| Compound | System | Functional | Remark | Result |
|---|---|---|---|---|
| amorphous SiO2 with 4.1 OH per nm² | reaction [C5H8O2]H* + RuO4 → [C5H8O2]ORuO2(OH)* at a full inhibitor layer of pivalic acid (bound by tBuCOOH + OH* → C5H9O2* + H2O; 2.8 per nm²), less one molecule per cell,, 1.45 nm² cell | HSE06-D3(BJ)//r2SCAN+rVV10 | not checked against measurements; its electronic state is in doubt; one patch of a glass that a learned potential made; the slab has a lower form | energy of the transition state with respect to the separated reactants 0.78 eV; activation energy E_a referenced to the adsorbed state 1.38 eV |
| amorphous Al2O3 with 7.2×10¹⁴ OH/cm² | reaction O-H* + SiH3(nBu) → O-SiH2(nBu)* + H2 (SiH3(nBu) = butylsilane), 1.11 nm² periodic slab model | rev-vdW-DF2//r2SCAN+rVV10 | r2SCAN+rVV10 missed its lab check on barriers; a higher saddle may lie on the way; one patch of a glass that a learned potential made; the slab has a lower form | energy of the transition state with respect to the separated reactants 0.22 eV |
| bare Ru(0001) surface | reaction Hf(NMe2)4 → C8H23HfN4* + H* (by C-H scission; Hf(NMe2)4 = tetrakis(dimethylamido)hafnium) at a full inhibitor layer of methoxytrimethylsilane (bound by SiMe3(OMe) → SiC4H11O* + ½ H2; 2.5 per nm²), less one molecule per cell,, 1.57 nm² periodic slab model | optB88-vdW//r2SCAN+rVV10 | not checked against measurements; a higher saddle may lie on the way; an unconfirmed saddle; the inhibitors move aside, over an unknown barrier | energy of the transition state with respect to the separated reactants -0.69 eV; activation energy E_a referenced to the adsorbed state 0.44 eV; increase in TS energy caused by the inhibitor, relative to the uninhibited surface, each at its best site 2.04 eV |
| amorphous Si3N4 surface with 4.3 NH2 nm⁻² and 4.3 NH nm⁻² | reaction N-H* + PCl3 → N-PCl2* + HCl, 1.16 nm² periodic slab model | r2SCAN+rVV10 | this method missed its lab check on barriers; its edge-sharing tetrahedra may be unusually reactive; one patch of a glass that a learned potential made; the slab has a lower form | energy of the transition state with respect to the separated reactants -0.42 eV |